CdMg2Se4Zn in P4mm, tetragonal; GGA-PBEsol; heat of formation -0.82 eV atom⁻¹